DFT results

Formula  System  Theory  Remark  Result
clean W(110)  tetraisopropoxohafnium adsorbed on a full inhibitor layer of aniline (bound by aniline → C6H6N* + ½ H2; 2.0 per nm²), at a gas pressure of 10 Pa, in a 1.48 nm² simulation cell  transition-state theory on rev-vdW-DF2//r2SCAN+rVV10  not checked against measurements; with estimated vibrations  log10 θ$_{mol}$,eq (fractional, non-reactive) at 250 °C -2.9
a-HfO$_2$ (6.7 OH/nm²)  tetrakis(dimethylamido)hafnium adsorbed on a full inhibitor layer of trimethoxy(propyl)silane (bound by Si(nPr)(OMe)3 + H* → SiC5H13O2* + CH4O; 2.5 per nm²), less one molecule per cell,, at a gas pressure of 10 Pa, in a 1.19 nm² simulation cell  transition-state theory on rev-vdW-DF2//r2SCAN+rVV10  not checked against measurements; one patch of a glass that a learned potential made; with estimated vibrations  log10 θ$_{mol}$,eq (fractional, non-reactive) at 250 °C -8.5
clean Mo(110)  MoCl5 adsorbed on a full inhibitor layer of C6H6 (bound by C6H6 → C6H5* + ½ H2; 2.6 per nm²), less one molecule per cell,, at a gas pressure of 10 Pa, in a 1.54 nm² simulation cell  transition-state theory on r2SCAN+rVV10  not checked against measurements; with estimated vibrations  log10 θ$_{mol}$,eq (fractional, non-reactive) at 400 °C 0.0
wurtzite CoO(0001) with 5.7 bridging OH per nm² (a model of native cobalt oxide)  MoCl5 adsorbed on a full inhibitor layer of butanethiol (bound by BuSH + OH* → C4H9S* + H2O; 5.7 per nm²), less one molecule per cell,, at a gas pressure of 10 Pa, in a 1.40 nm² simulation cell  transition-state theory on optB88-vdW//r2SCAN+rVV10  not checked against measurements; it binds more strongly between the inhibitors; its electronic state is in doubt; rates may be too high at low temperature; the adsorbed precursor has a lower state, perhaps behind a barrier; the adsorbed precursor is ionized, so this holds only at about one per cell; this method nearly closes the oxide's gap; with estimated vibrations  log10 θ$_{mol}$,eq (fractional, non-reactive) at 400 °C -4.2
a-MoO$_3$ with 4.1 OH/nm² (Mo native oxide model)  bis(cyclopentadienyl)dimethylhafnium adsorbed, at a gas pressure of 10 Pa, in a 1.46 nm² simulation cell  transition-state theory on HSE06-D3(BJ)//r2SCAN+rVV10  not checked against measurements; one patch of a glass that a learned potential made  log10 θ$_{mol}$,eq (fractional, non-reactive) at 250 °C -6.1
a-SiO$_2$ (4.1 OH/nm²)  pentakis(dimethylamido)tantalum adsorbed on a full inhibitor layer of bis(dimethylamino)dimethylsilane (bound by SiMe2(NMe2)2 + H* → SiC4H12N* + C2H7N; 2.1 per nm²), at a gas pressure of 10 Pa, in a 1.45 nm² simulation cell  transition-state theory on rev-vdW-DF2//r2SCAN+rVV10  not checked against measurements; one patch of a glass that a learned potential made; the slab has a lower form; with estimated vibrations  log10 θ$_{mol}$,eq (fractional, non-reactive) at 250 °C -9.4
a-Si$_3$N$_4$ with 4.3 NH$_2$/nm² and 4.3 NH/nm²  1-hexyne adsorbed, at a gas pressure of 10 Pa, in a 1.16 nm² simulation cell  transition-state theory on rev-vdW-DF2//r2SCAN+rVV10  not checked against measurements; one patch of a glass that a learned potential made; the slab has a lower form  log10 θ$_{mol}$,eq (fractional, non-reactive) at 250 °C -7.0
amorphous Al2O3 with 7.2 OH per nm²  dicarbonyl(methylcyclopentadienyl)(nitrosyl)molybdenum adsorbed on a full inhibitor layer of (dimethylamino)trimethylsilane (bound by SiMe3(NMe2) + H* → SiC3H9* + C2H7N; 2.7 per nm²), less one molecule per cell,, 1.11 nm² cell, gas at 10 Pa  transition-state theory on optB88-vdW//r2SCAN+rVV10  not checked against measurements; one patch of a glass that a learned potential made; the slab has a lower form; with estimated vibrations  log10 θ$_{mol}$,eq (fractional, non-reactive) at 250 °C -6.0
Si(100)-(2×1), with one H on each dimer atom  bis(cyclopentadienyl)dihydridomolybdenum adsorbed, 1.18 nm² cell, gas at 10 Pa  transition-state theory on rev-vdW-DF2//r2SCAN+rVV10  not checked against measurements  log10 θ$_{mol}$,eq (fractional, non-reactive) at 250 °C -9.2
hydroxylated monoclinic ZrO$_2$($\bar{1}$11) with 4.5 bridging OH nm⁻²  MoO2Cl2 adsorbed on a full inhibitor layer of ethanol (bound by EtOH + OH* → C2H5O* + H2O; 4.5 per nm²), at a gas pressure of 10 Pa, in a 1.33 nm² simulation cell  transition-state theory on ωB97M-V//r2SCAN+rVV10  not checked against measurements; with estimated vibrations  log10 θ$_{mol}$,eq (fractional, non-reactive) at 400 °C 0.0
amorphous TiO2 with 4.1 OH per nm²  H2 adsorbed on a full inhibitor layer of (dimethylamino)trimethylsilane (bound by SiMe3(NMe2) + H* → SiC3H9* + C2H7N; 3.4 per nm²), 1.46 nm² cell, gas at 10 Pa  transition-state theory on r2SCAN+rVV10  this method missed its lab check on layers' densities and losses; one patch of a glass that a learned potential made  log10 θ$_{mol}$,eq (fractional, non-reactive) at 250 °C -8.2
clean Ru(0001)  MoCl5 adsorbed on a full inhibitor layer of acetylacetone (enol) (bound by Hacac → C5H7O2* + ½ H2; 2.5 per nm²), less one molecule per cell,, at a gas pressure of 10 Pa, in a 1.57 nm² simulation cell  transition-state theory on optB88-vdW//r2SCAN+rVV10  not checked against measurements; with estimated vibrations  log10 θ$_{mol}$,eq (fractional, non-reactive) at 400 °C 0.0
clean Co(0001)  ethanol adsorbed, at a gas pressure of 10 Pa, in a 0.84 nm² simulation cell  transition-state theory on rev-vdW-DF2//r2SCAN+rVV10  this method missed its lab check on desorption  log10 θ$_{mol}$,eq (fractional, non-reactive) at 250 °C -6.5
a-Si$_2$N$_2$O (NH$_2$: 1.7 nm⁻², OH: 3.4 nm⁻², NH: 3.4 nm⁻²)  MoO2Cl2 adsorbed on a full inhibitor layer of (dimethylamino)trimethylsilane (bound by SiMe3(NMe2) + H* → SiC3H9* + C2H7N; 2.5 per nm²), less one molecule per cell,, at a gas pressure of 10 Pa, in a 1.18 nm² simulation cell  transition-state theory on r2SCAN+rVV10  not checked against measurements; one patch of a glass that a learned potential made; the slab has a lower form; with estimated vibrations  log10 θ$_{mol}$,eq (fractional, non-reactive) at 400 °C -6.2
bare TiN(100) slab  tetrakis(dimethylamido)molybdenum adsorbed on a full inhibitor layer of acetylacetone (enol) (bound by Hacac → C5H7O2* + ½ H2; 3.4 per nm²), at a gas pressure of 10 Pa, in a 1.78 nm² simulation cell  transition-state theory on r2SCAN+rVV10  not checked against measurements; its electronic state is in doubt; with estimated vibrations  log10 θ$_{mol}$,eq (fractional, non-reactive) at 250 °C -10.2
clean Cu(111)  MoCl5 adsorbed on a full inhibitor layer of butylphosphonic acid (bound by BuPO3H2 → PC4H10O3* + ½ H2; 5.4 per nm²), less one molecule per cell,, at a gas pressure of 10 Pa, in a 1.48 nm² simulation cell  transition-state theory on r2SCAN+rVV10  not checked against measurements; each molecule is taken to wait as the bound ion; the adsorbed precursor is ionized, so this holds only at about one per cell; the reference layer relaxed to a lower form; with estimated vibrations  log10 θ$_{mol}$,eq (fractional, non-reactive) at 400 °C -3.2